RPBE//rev-vdW-DF2 predicts that the surface reaction HCHO(a) → CH2(a) + O(a) on the Si termination of CoSi2(111) in the presence of 16.1 preadsorbed Si atoms per nm² (surface cell area 1.12 nm²) (remark: not checked against measurements) has an energy change of the surface reaction, each species adsorbed on its own of 0.40 eV.

r²SCAN+rVV10//rev-vdW-DF2 gives the step in which adsorbed CH2CHCHCH and adsorbed O react to give adsorbed CH2CHCHC and adsorbed OH on Ru(10-11) (remark: not checked against measurements) an energy change of the surface reaction, each species adsorbed on its own of -0.15 eV.

optB88-vdW//rev-vdW-DF2 gives scission of surface-bound RhCl(CO) into surface-bound RhCl and CO on Rh(211) (remark: this method puts whole depositions too far uphill) an energy change of the surface reaction, each species adsorbed on its own of -0.16 eV.

HSE06-D3(BJ)//r²SCAN+rVV10 gives the reaction PhSH → SPh* + H* (by S-H scission; PhSH = benzenethiol) on amorphous HfO2 with 6.7 OH per 100 Å² of surface (1.19 nm² supercell) (remark: not checked against measurements; one patch of a glass that a learned potential made) a reaction energy from the separated reactants to the adsorbed products of -1.26 eV.